the aqueous cleavage of the Zn-O bond of Zn(OH)(H2O)2-OGa(OH)2(H2O) (a cluster model of an oxide of In, Ga, Zn or Sn, such as IGZO or ITO) by HCl, 3 further explicit waters, etchant at 1 mol/L, its parts already together, a path on which the metal first binds the new group by ωB97M-V/C-PCM//B3LYP-D4 (remark: this method missed its lab check; includes the metal's uptake of water; the metal may hold too few waters; forms with a further bridge, which can be much lower, were left out) → Gibbs energy change ΔG for forming the prereaction complex from the separated reactants at 25 °C -92.5 kJ/mol, ΔG‡(TS1) vs. separated reactants (Zn–Cl formation, 25 °C) -72.4 kJ/mol
wet-etch step hydrolysing the Ge-H bond of GeH(SiH3)2-H (SiGe cluster model) with water and assisting NH3, with 3 extra water molecules treated explicitly, 1 mol L⁻¹ etchant, direct pathway involving no adduct by r2SCAN-D4/SMD//B3LYP-D4 (remark: this method missed its lab check) → Gibbs energy change ΔG for forming the prereaction complex from the separated reactants at 25 °C 28.3 kJ/mol, free energy change at 25 °C from the separate reactants to the transition state for Ge-O bond making, Ge-H bond breaking and H transfer 127.0 kJ/mol, Gibbs energy ΔG of the post-reactive complex relative to the reactants at infinite separation (25 °C) 27.4 kJ/mol
H3O⁺-mediated Si–O bond hydrolysis in Si(CH3)(OH)2–OSiH3 (low-k SiCOH cluster model) in aqueous solution, 2 additional explicit water molecules, 1 M etchant, associative mechanism by ωB97M-V/SMD//B3LYP-D4 (remark: this method missed its lab check; probably too high, as the hydronium must stay beside the bond) → Gibbs energy change ΔG for forming the prereaction complex from the separated reactants at 25 °C 22.7 kJ/mol, first transition-state free energy with respect to infinitely separated reactants (silicon–oxygen bond formation and hydrogen transfer, 25 °C) 79.4 kJ/mol, ΔGIM relative to the sum of the isolated reactants (adduct intermediate, T = 25 °C) 72.9 kJ/mol, G_rel of transition state 2 (H transfer and Si–O bond rupture, 25 °C, zero at the isolated reactants) 86.8 kJ/mol, Gibbs energy ΔG of the post-reactive complex relative to the reactants at infinite separation (25 °C) 47.6 kJ/mol
the aqueous oxidation of the Si-Si bond of SiH(OH)2-SiH3 (a cluster model of silicon) by H2O2 with F⁻, 3 further explicit waters, etchant at 1 mol/L, its parts already together, multistep oxidation by DLPNO-CCSD(T)/CBS//B3LYP-D4 plus ωB97M-V/SMD solvation (remark: this method missed its lab check) → Gibbs energy change ΔG for forming the prereaction complex from the separated reactants at 25 °C 6.3 kJ/mol, first transition-state free energy with respect to infinitely separated reactants (silicon–oxygen bond formation and hydrogen transfer, 25 °C) 58.0 kJ/mol, ΔGIM relative to the sum of the isolated reactants (adduct intermediate, T = 25 °C) 52.5 kJ/mol, Gibbs free energy change from the free reactants to the second transition state (Si–O bond forms as the Si–Si and O–O bonds break, with 2 hydrogen transfers) at 25 °C 58.1 kJ/mol, Gibbs energy ΔG of the post-reactive complex relative to the reactants at infinite separation (25 °C) -547.5 kJ/mol
neutral hydrolysis of the Ti–N bond of Ti(OH)3-NHTi(OH)3 (a model cluster for the oxidized titanium nitride surface) in water, hydrolysis pathway, in pure water, 3 extra water molecules treated explicitly by LC-ωPBE-D3(BJ)/SMD//B3LYP-D4 (remark: this method missed its lab check; includes the metal's uptake of water; the metal may hold too few waters; forms with a further bridge, which can be much lower, were left out) → Gibbs energy change ΔG for forming the prereaction complex from the separated reactants at 25 °C -16.6 kJ/mol, Gibbs energy of activation Δ‡G from separated reactants (titanium–nitrogen bond cleavage, T = 25 °C) 5.3 kJ/mol, Gibbs energy ΔG of the post-reactive complex relative to the reactants at infinite separation (25 °C) -77.8 kJ/mol
breaking of the silicon–oxygen bond of Si(OH)F2-OSi(OH)3, a cluster mimicking SiO2, by the F⁻ anion with the NH4⁺ cation in water, with 3 extra water molecules treated explicitly, 1 mol L⁻¹ preassembled etchant, via an associative pathway by r2SCAN-D4/SMD//B3LYP-D4 (remark: this method missed its lab check) → Gibbs energy change ΔG for forming the prereaction complex from the separated reactants at 25 °C -14.0 kJ/mol, ΔG‡(TS1) vs. separated reactants (Si–F formation, 25 °C) 9.6 kJ/mol, ΔG for forming the first intermediate, an adduct, from the separate reactants at 25 °C -28.3 kJ/mol, Gibbs free energy of TS2 (Si–O bond formation) relative to the separated reactants at 25 °C 11.5 kJ/mol, G(INT2, adduct) − G(separated reactants) at 25 °C 0.1 kJ/mol, Gibbs energy ΔG of transition state 3 (involving 3 hydrogen transfers) at 25 °C referenced to the reactants at infinite separation 23.9 kJ/mol
aqueous-phase scission of the silicon–germanium bond in Si(GeH3)(OH)2-GeH3 (a molecular model for SiGe) by the F⁻ ion, 4 additional explicit water molecules, 1 M etchant, associative mechanism by r2SCAN-D4/SMD//B3LYP-D4 (remark: this method missed its lab check) → Gibbs energy change ΔG for forming the prereaction complex from the separated reactants at 25 °C 1.7 kJ/mol, ΔG‡(TS1) vs. separated reactants (Si–F formation, 25 °C) 26.4 kJ/mol, ΔG for forming the first intermediate, an adduct, from the separate reactants at 25 °C 14.1 kJ/mol, free energy of the second transition state (Si–Ge bond breaking) relative to the isolated reactants at 25 °C 20.5 kJ/mol, relative Gibbs energy ΔG of INT2 (bond cleaved, incoming group bound to the central atom, 25 °C, separated reactants as zero) -6.2 kJ/mol, ΔG‡ for H transfer via TS3 measured from the separated reactants at 25 °C -2.3 kJ/mol
aqueous oxidation of the Si-Si bond of SiF3-SiH2BH3⁻ (a cluster model of boron-doped silicon) by H2O2, 3 extra explicit H2O, [etchant] = 1 M, multistep oxidation pathway by ωB97M-V/C-PCM//B3LYP-D4 (remark: this method missed its lab check) → Gibbs energy change ΔG for forming the prereaction complex from the separated reactants at 25 °C 36.3 kJ/mol, ΔGIM relative to the sum of the isolated reactants (adduct intermediate, T = 25 °C) 70.3 kJ/mol, TS2 free energy relative to the sum of the isolated reactants (Si-O forms as Si-Si and O-O break with H transfer, T = 25 °C) 99.7 kJ/mol, Gibbs energy ΔG of the post-reactive complex relative to the reactants at infinite separation (25 °C) -497.4 kJ/mol
HF2⁻-mediated Si–Si scission of SiF3-Si(SiH3)(GeH3)2 (a cluster representing SiGe) in aqueous medium, 3 additional explicit water molecules, 1 M etchant, associative mechanism by PBE0-D3(BJ)/SMD//B3LYP-D4 (remark: this method missed its lab check) → Gibbs energy change ΔG for forming the prereaction complex from the separated reactants at 25 °C 28.9 kJ/mol, ΔG‡(TS1) vs. separated reactants (Si–F formation, 25 °C) 30.4 kJ/mol, ΔG for forming the first intermediate, an adduct, from the separate reactants at 25 °C -8.1 kJ/mol, G(TS2) − G(separated reactants) for the Si–F bond-forming and H-transfer step at 25 °C 17.7 kJ/mol, G(INT2, adduct) − G(separated reactants) at 25 °C 0.9 kJ/mol, relative Gibbs energy of IM3 at 25 °C (bond broken, new group bound to the center, separated reactants = 0) 2.5 kJ/mol
OH⁻-mediated Ga–Sb bond scission in the GaSb model cluster GaCl2(H2O)-SbH2 in water, 3 additional explicit water molecules, 1 M etchant, hydrolysis by LC-ωPBE-D3(BJ)/SMD//B3LYP-D4 (remark: this method missed its lab check; includes the metal's uptake of water; the metal may hold too few waters) → Gibbs energy change ΔG for forming the prereaction complex from the separated reactants at 25 °C -61.7 kJ/mol, free energy of activation for step 1 (Ga-Sb bond rupture with Ga-O bond formation) relative to the separate reactants at 25 °C 42.1 kJ/mol, ΔG_INT relative to infinitely separated reactants (bond cleaved, no new group besides water bound to the metal), 25 °C 20.7 kJ/mol, G(TS2) − G(separated reactants) for H transfer at 25 °C 27.0 kJ/mol, Gibbs energy ΔG of the post-reactive complex relative to the reactants at infinite separation (25 °C) -51.5 kJ/mol
reaction in which OH⁻, accompanied by N(CH3)4⁺, splits the Si–N bond of the silicon nitride model fragment SiH(OH)2-NHSiH3 in an aqueous medium, with 3 extra water molecules treated explicitly, 1 mol L⁻¹ preassembled etchant, via an associative pathway by r2SCAN-D4/SMD//B3LYP-D4 (remark: this method missed its lab check) → Gibbs energy change ΔG for forming the prereaction complex from the separated reactants at 25 °C -23.3 kJ/mol, ΔG‡(TS1) vs. separated reactants (Si–O formation, 25 °C) 29.2 kJ/mol, ΔGIM relative to the sum of the isolated reactants (adduct intermediate, T = 25 °C) 2.6 kJ/mol, ΔG_TS2 (Si-N breaking + 2 H transfers, T = 25 °C, relative to the free reactants) 31.4 kJ/mol, Gibbs energy ΔG of the post-reactive complex relative to the reactants at infinite separation (25 °C) -48.3 kJ/mol
aqueous cleavage of the Si-O bond of Si(CH3)(OH)2-OSiH3 (a cluster model of a low-k organosilicate) by water (helped by acetic acid), 3 additional explicit water molecules, 1 M etchant, associative mechanism by PBE0-D3(BJ)/SMD//B3LYP-D4 (remark: this method missed its lab check) → Gibbs energy change ΔG for forming the prereaction complex from the separated reactants at 25 °C 10.9 kJ/mol, ΔGIM relative to the sum of the isolated reactants (adduct intermediate, T = 25 °C) 72.2 kJ/mol, ΔG_TS2 (Si-O breaking + 2 H transfers, T = 25 °C, relative to the free reactants) 87.8 kJ/mol, Gibbs energy ΔG of the post-reactive complex relative to the reactants at infinite separation (25 °C) 17.3 kJ/mol
the aqueous cleavage of the Si-O bond of Si(OH)2F-OH by HF with HCl, 3 further explicit waters, etchant at 1 mol/L, its parts already together, associative path by r2SCAN-D4/SMD//B3LYP-D4 (remark: this method missed its lab check) → Gibbs energy change ΔG for forming the prereaction complex from the separated reactants at 25 °C 11.1 kJ/mol, first transition-state free energy with respect to infinitely separated reactants (silicon–fluorine bond formation and hydrogen transfer, 25 °C) 40.6 kJ/mol, ΔG for forming the first intermediate, an adduct, from the separate reactants at 25 °C 19.6 kJ/mol, G(INT2, adduct) − G(separated reactants) at 25 °C 10.8 kJ/mol, TS3 free energy vs. free reactants (Si-O bond rupture, 25 °C) 15.8 kJ/mol, Gibbs energy ΔG of the post-reactive complex relative to the reactants at infinite separation (25 °C) -10.4 kJ/mol
B(OH)2-OSi(OH)3 + F⁻ reaction in water (B-O cleavage, borosilicate glass cluster model), 4 additional explicit water molecules, 1 M etchant, associative mechanism by ωB97M-V/SMD//B3LYP-D4 (remark: this method missed its lab check) → Gibbs energy change ΔG for forming the prereaction complex from the separated reactants at 25 °C 7.1 kJ/mol, ΔG‡(TS1) vs. separated reactants (B–F formation, 25 °C) 15.7 kJ/mol, ΔGIM relative to the sum of the isolated reactants (adduct intermediate, T = 25 °C) -11.5 kJ/mol, free energy of the second transition state (B–O bond breaking) relative to the isolated reactants at 25 °C 52.1 kJ/mol, Gibbs energy ΔG of the post-reactive complex relative to the reactants at infinite separation (25 °C) 1.1 kJ/mol
cleavage of the Si–C bond in SiF3-CH2Si(OH)3 (model cluster for SiC or SiCO) by aqueous HF2⁻, 3 additional explicit water molecules, 1 M etchant, associative mechanism by PBE0-D3(BJ)/SMD//B3LYP-D4 (remark: this method missed its lab check) → Gibbs energy change ΔG for forming the prereaction complex from the separated reactants at 25 °C 6.0 kJ/mol, first transition-state free energy with respect to infinitely separated reactants (silicon–fluorine bond formation and hydrogen transfer, 25 °C) 18.7 kJ/mol, ΔG for forming the first intermediate, an adduct, from the separate reactants at 25 °C -8.7 kJ/mol, G(TS2) − G(separated reactants) for the Si–F bond-forming and H-transfer step at 25 °C 36.4 kJ/mol, G(INT2, adduct) − G(separated reactants) at 25 °C 20.8 kJ/mol, Gibbs energy of the third transition state relative to the separated reactants (Si-C breaks and 3 H transfers, 25 °C) 98.9 kJ/mol
wet-etch step in which OH⁻ cleaves the Ge-O bond of Ge(SiH3)3-OH, a cluster representing SiGe, in aqueous solution, 3 additional explicit water molecules, 1 M etchant, associative mechanism by PBE0-D3(BJ)/SMD//B3LYP-D4 (remark: this method missed its lab check) → Gibbs energy change ΔG for forming the prereaction complex from the separated reactants at 25 °C 5.2 kJ/mol, first transition-state free energy with respect to infinitely separated reactants (germanium–oxygen bond formation and hydrogen transfer, 25 °C) 33.2 kJ/mol, ΔGIM relative to the sum of the isolated reactants (adduct intermediate, T = 25 °C) 31.6 kJ/mol, G_rel of transition state 2 (H transfer and Ge–O bond rupture, 25 °C, zero at the isolated reactants) 32.2 kJ/mol, Gibbs energy ΔG of the post-reactive complex relative to the reactants at infinite separation (25 °C) 3.9 kJ/mol
Si-Si bond oxidation of SiF3-Si(GeH3)3 (SiGe cluster model) by peracetic acid in aqueous solution, 3 extra explicit H2O, [etchant] = 1 M, multistep oxidation pathway by PBE0-D3(BJ)/SMD//B3LYP-D4 (remark: this method missed its lab check) → Gibbs energy change ΔG for forming the prereaction complex from the separated reactants at 25 °C 33.9 kJ/mol, first transition-state free energy with respect to infinitely separated reactants (silicon–oxygen bond formation and hydrogen transfer, 25 °C) 41.8 kJ/mol, ΔGIM relative to the sum of the isolated reactants (adduct intermediate, T = 25 °C) 31.1 kJ/mol, TS2 free energy relative to the sum of the isolated reactants (Si-O forms as Si-Si and O-O break with H transfer, T = 25 °C) 39.7 kJ/mol, Gibbs energy ΔG of the post-reactive complex relative to the reactants at infinite separation (25 °C) -466.9 kJ/mol
Si–Si bond oxidation in SiH(SiH3)(OH)-SiH3 (Si cluster model) by aqueous ClO⁻, oxidation by a one-step mechanism, 1 mol dm⁻³ etchant, 3 explicit water molecules added by DLPNO-CCSD(T)/CBS//B3LYP-D4 plus ωB97M-V/SMD solvation (remark: this method missed its lab check) → Gibbs energy change ΔG for forming the prereaction complex from the separated reactants at 25 °C 15.5 kJ/mol, Gibbs energy of the transition state relative to the separated reactants (2 Si-O bonds form, Si-Si breaks and O-Cl breaks, 25 °C) 42.7 kJ/mol, Gibbs energy ΔG of the post-reactive complex relative to the reactants at infinite separation (25 °C) -490.1 kJ/mol
the aqueous oxidation of the Si-Si bond of SiH(SiH3)2-SiH3 (a cluster model of silicon) by HO2⁻, 6 further explicit waters, etchant at 1 mol/L, multistep oxidation by r2SCAN-D4/SMD//B3LYP-D4 (remark: this method missed its lab check) → Gibbs energy change ΔG for forming the prereaction complex from the separated reactants at 25 °C 34.3 kJ/mol, ΔG‡(TS1) vs. separated reactants (Si–O formation, 25 °C) 40.4 kJ/mol, Gibbs energy of the uncleaved intermediate referenced to infinitely separated reactants at 25 °C 25.5 kJ/mol, ΔG_TS2 relative to the separated reactants, 2 Si-O bond formations with Si-Si and O-O scission, 25 °C 22.0 kJ/mol, Gibbs energy ΔG of the post-reactive complex relative to the reactants at infinite separation (25 °C) -467.1 kJ/mol
the aqueous cleavage of the Si-O bond of Si(OSiH3)(OH)2-OH (a cluster model of SiO2) by acid hydrolysis with H3O⁺, 3 further explicit waters, etchant at 1 mol/L, associative path by ωB97M-V/C-PCM//B3LYP-D4 (remark: this method missed its lab check; probably too high, as the hydronium must stay beside the bond) → Gibbs energy change ΔG for forming the prereaction complex from the separated reactants at 25 °C 26.9 kJ/mol, first transition-state free energy with respect to infinitely separated reactants (silicon–oxygen bond formation and hydrogen transfer, 25 °C) 74.1 kJ/mol, ΔGIM relative to the sum of the isolated reactants (adduct intermediate, T = 25 °C) 62.9 kJ/mol, G_rel of transition state 2 (H transfer and Si–O bond rupture, 25 °C, zero at the isolated reactants) 69.9 kJ/mol, Gibbs energy ΔG of the post-reactive complex relative to the reactants at infinite separation (25 °C) 28.5 kJ/mol
the aqueous cleavage of the In-P bond of In(OH)2(H2O)-PH2 (a cluster model of InP) by acid hydrolysis with H3O⁺, 1 further explicit water, etchant at 1 mol/L, hydrolysis by PBE0-D3(BJ)/SMD//B3LYP-D4 (remark: this method missed its lab check; includes the metal's uptake of water; the metal may hold too few waters; with so few waters the separated reactants lie too high, so the etchant seems too reactive) → Gibbs energy change ΔG for forming the prereaction complex from the separated reactants at 25 °C -48.7 kJ/mol, ΔG(TS1) relative to reactants at infinite separation, 2 H transfers, 25 °C 43.2 kJ/mol, G_INT − ΣG(isolated reactants) at 25 °C for the intact-bond intermediate with nothing new on the metal apart from water -9.6 kJ/mol, free energy of the second transition state (In–P bond breaking) relative to the isolated reactants at 25 °C 11.4 kJ/mol, Gibbs energy ΔG of the post-reactive complex relative to the reactants at infinite separation (25 °C) 5.5 kJ/mol
HF2⁻-mediated Si–N bond scission in the SiCN model cluster SiF3-NHCH3 in water, 3 additional explicit water molecules, 1 M etchant, associative mechanism by r2SCAN-D4/SMD//B3LYP-D4 (remark: this method missed its lab check) → Gibbs energy change ΔG for forming the prereaction complex from the separated reactants at 25 °C 23.5 kJ/mol, ΔG for forming the first intermediate, an adduct, from the separate reactants at 25 °C -25.7 kJ/mol, Gibbs free energy of TS2 (2 H transfers) relative to the separated reactants at 25 °C -20.9 kJ/mol, G(INT2, adduct) − G(separated reactants) at 25 °C -61.5 kJ/mol, Gibbs free energy of TS3 (Si-F bond formation) relative to the separated reactants at 25 °C -45.2 kJ/mol, ΔG(separated reactants → adduct IM3) at 25 °C -116.0 kJ/mol
the aqueous cleavage of the Al-O bond of AlF2(H2O)-OAl(OH)2(H2O) (a cluster model of Al2O3) by OH⁻, 3 further explicit waters, etchant at 1 mol/L, hydrolysis by LC-ωPBE-D3(BJ)/SMD//B3LYP-D4 (remark: this method missed its lab check; includes the metal's uptake of water; the metal may hold too few waters; forms with a further bridge, which can be much lower, were left out) → Gibbs energy change ΔG for forming the prereaction complex from the separated reactants at 25 °C -55.0 kJ/mol
hydrolytic cleavage of the tin–oxygen bond of the SnO2 model compound Sn(OH)3-OSn(OH)3 by H3O⁺ in aqueous acid, 6 additional explicit water molecules, 1 M etchant, hydrolysis by LC-ωPBE-D3(BJ)/SMD//B3LYP-D4 (remark: this method missed its lab check; includes the metal's uptake of water; the metal may hold too few waters; forms with a further bridge, which can be much lower, were left out) → Gibbs energy change ΔG for forming the prereaction complex from the separated reactants at 25 °C -125.4 kJ/mol, Gibbs energy of the transition state relative to the separated reactants (Sn-O breaks and 2 H transfers, 25 °C) -64.8 kJ/mol, Gibbs energy ΔG of the post-reactive complex relative to the reactants at infinite separation (25 °C) -98.3 kJ/mol
Si-Si bond cleavage in SiH2(SiH3)-SiH3 (a cluster model of silicon) by HF2⁻ in aqueous solution, 4 additional explicit water molecules, 1 M etchant, associative mechanism by PBE0-D3(BJ)/SMD//B3LYP-D4 (remark: this method missed its lab check) → Gibbs energy change ΔG for forming the prereaction complex from the separated reactants at 25 °C 30.4 kJ/mol, G_rel of the 1st TS (Si–F formation with 2-fold H transfer, 25 °C, separated reactants as reference) 62.8 kJ/mol, ΔGIM relative to the sum of the isolated reactants (adduct intermediate, T = 25 °C) 59.3 kJ/mol, Gibbs free energy of TS2 (Si–Si cleavage with 2 H transfers) relative to the separated reactants at 25 °C 109.2 kJ/mol, Gibbs energy ΔG of the post-reactive complex relative to the reactants at infinite separation (25 °C) -32.5 kJ/mol
the aqueous cleavage of the Si-O bond of SiF3-OZr(OH)3 (a cluster model of a silicate of Zr) by water (helped by H3PO4), 3 further explicit waters, etchant at 1 mol/L, associative path by ωB97M-V/SMD//B3LYP-D4 (remark: this method missed its lab check; includes the metal's uptake of water; the metal may hold too few waters; forms with a further bridge, which can be much lower, were left out) → Gibbs energy change ΔG for forming the prereaction complex from the separated reactants at 25 °C -46.4 kJ/mol, G_rel of the 1st TS (Si–O formation with 2-fold H transfer, 25 °C, separated reactants as reference) -18.5 kJ/mol, ΔG for forming the first intermediate, an adduct, from the separate reactants at 25 °C -49.3 kJ/mol, G(TS2) − G(separated reactants) for H transfer at 25 °C -30.3 kJ/mol, G(INT2, adduct) − G(separated reactants) at 25 °C -35.6 kJ/mol, TS3 free energy vs. free reactants (Si-O bond rupture, 25 °C) -10.8 kJ/mol
the aqueous cleavage of the Si-C bond of Si(OH)3-CH3 (a cluster model of a low-k organosilicate) by F⁻, 6 further explicit waters, etchant at 1 mol/L, associative path by PBE0-D3(BJ)/SMD//B3LYP-D4 (remark: this method missed its lab check) → Gibbs energy change ΔG for forming the prereaction complex from the separated reactants at 25 °C 2.7 kJ/mol, ΔG‡(TS1) vs. separated reactants (Si–F formation, 25 °C) 54.5 kJ/mol, ΔGIM relative to the sum of the isolated reactants (adduct intermediate, T = 25 °C) 47.4 kJ/mol, ΔG of TS2 vs. separated reactants (Si–C cleavage + H transfer, 25 °C) 149.6 kJ/mol, Gibbs energy ΔG of the post-reactive complex relative to the reactants at infinite separation (25 °C) -74.9 kJ/mol
the aqueous cleavage of the Si-H bond of Si(SiH3)(OH)2-H (a cluster model of silicon) by acid hydrolysis with H3O⁺, 3 further explicit waters, etchant at 1 mol/L, direct path with no adduct by LC-ωPBE-D3(BJ)/SMD//B3LYP-D4 (remark: this method missed its lab check; probably too high, as the hydronium must stay beside the bond) → Gibbs energy change ΔG for forming the prereaction complex from the separated reactants at 25 °C 32.0 kJ/mol, Gibbs free energy of activation for Si–O bond formation, Si–H bond cleavage and 2 H transfers at 25 °C relative to the separated reactants 115.4 kJ/mol, Gibbs energy ΔG of the post-reactive complex relative to the reactants at infinite separation (25 °C) -38.8 kJ/mol
Si–H bond scission by F⁻(aq) in the silicon model cluster Si(SiH3)3–H, 2 additional explicit water molecules, 1 M etchant, associative mechanism by LC-ωPBE-D3(BJ)/SMD//B3LYP-D4 (remark: this method missed its lab check) → Gibbs energy change ΔG for forming the prereaction complex from the separated reactants at 25 °C 32.7 kJ/mol, ΔG‡(TS1) vs. separated reactants (Si–F formation, 25 °C) 60.6 kJ/mol, ΔGIM relative to the sum of the isolated reactants (adduct intermediate, T = 25 °C) 52.0 kJ/mol, ΔG_TS2 (Si-H breaking + H transfer, T = 25 °C, relative to the free reactants) 108.3 kJ/mol, Gibbs energy ΔG of the post-reactive complex relative to the reactants at infinite separation (25 °C) 4.4 kJ/mol
aqueous-phase scission of the Si-C linkage by HF2⁻ in the Si(OH)3-CH3 cluster representing an organosilicate low-κ dielectric, 6 additional explicit water molecules, 1 M etchant, associative mechanism by r2SCAN-D4/SMD//B3LYP-D4 (remark: this method missed its lab check) → Gibbs energy change ΔG for forming the prereaction complex from the separated reactants at 25 °C 2.3 kJ/mol, ΔG‡(TS1) vs. separated reactants (Si–F formation, 25 °C) 64.7 kJ/mol, ΔGIM relative to the sum of the isolated reactants (adduct intermediate, T = 25 °C) 43.9 kJ/mol, ΔG of TS2 vs. separated reactants (Si–C cleavage + H transfer, 25 °C) 139.0 kJ/mol, Gibbs energy ΔG of the post-reactive complex relative to the reactants at infinite separation (25 °C) -97.1 kJ/mol
the aqueous cleavage of the Si-H bond of Si(SiH3)F2-H (a cluster model of silicon) by NH2O⁻, 3 further explicit waters, etchant at 1 mol/L, associative path by ωB97M-V/C-PCM//B3LYP-D4 (remark: this method missed its lab check) → Gibbs energy change ΔG for forming the prereaction complex from the separated reactants at 25 °C 21.8 kJ/mol, ΔG for forming the first intermediate, an adduct, from the separate reactants at 25 °C -65.4 kJ/mol, G(TS2) − G(separated reactants) for the Si–O bond-forming and H-transfer step at 25 °C -24.1 kJ/mol, G(INT2, adduct) − G(separated reactants) at 25 °C -45.5 kJ/mol, ΔG(TS3) vs. separated reactants, Si–H bond breaking with H transfer, T = 25 °C -18.0 kJ/mol, Gibbs energy ΔG of the post-reactive complex relative to the reactants at infinite separation (25 °C) -154.4 kJ/mol
wet-etch step in which HBr in water breaks the Zn-S bond of the ZnS cluster model Zn(OH)(H2O)2-SH, explicit solvation by 3 extra waters, 1 molar etchant in preassociated form, direct channel, not via an adduct by r2SCAN-D4/SMD//B3LYP-D4 (remark: this method missed its lab check; includes the metal's uptake of water; the metal may hold too few waters) → Gibbs energy change ΔG for forming the prereaction complex from the separated reactants at 25 °C -57.3 kJ/mol, G(TS) − G(separated reactants) at 25 °C for forming Zn-Br and breaking Zn-S -11.7 kJ/mol, Gibbs energy ΔG of the post-reactive complex relative to the reactants at infinite separation (25 °C) -22.0 kJ/mol